Computed values

LDA gives orthorhombic As1 Ba1 Ca1 Cd1 P1 in Cmc21 (remark: doubtful: it includes the strain energy of another functional's geometry) a formation energy of -1.00 eV/atom.
PBEsol gives Zn substituting for Ga (next to 4 As) in GaAlAsSb in R3m (1 in 8) a substitutional energy of 0.37 eV.